Computed values

Formula & Symmetry & Case & Functional & Remark & Average local moment magnitude [Bohr magnetons] & Highest absolute value of the atom-resolved magnetic moments m$_{i}$ [Bohr magnetons] \\
\hline
Al3Ti & I4/mmm & randomly placed Ti atoms on Al sites, D022 structure, 3.1 per 100 lattice sites, or 4% of the Al sites, begun with parallel moments & PBEsol & relaxed without spin & 0.00 & 0.04 \\